Simulation summary

Compound & Space group & Case & Method & Density of states within about 0.4 eV of the Fermi level [states/eV per atom] \\
\hline
C$_{6}$Si$_{3}$Ta$_{2}$Ti & P3m1 & - & DFT (r2SCAN) & 0.289 \\
CaW2B6 & Immm & Al substituting for B (8-fold site), 1 in 18 & optB88-vdW & 0.304 \\
Al$_{5}$RuTaTi & P4/mmm & - & DFT (r2SCAN) & 0.593 \\
Co$_{4}$Ge$_{4}$Zr$_{3}$ & C2/m & - & MS0 & 0.603 \\